Crystal; Case; Functional; Shortest bond length from Mo to the ligand's phenolic O [Å]; Longest bond length from Mo to the ligand's phenolic O [Å]; Molybdenum–oxo bond distance [Å]
[MoO2(C6H4O2)2]²⁻ dissolved in water; "distorted octahedral, singlet, ligand bound by 4 phenolic O; ligand, in any protonation state: catecholate"; B3LYP-D4/C-PCM with no outer waters; 2.003; 2.156; 1.737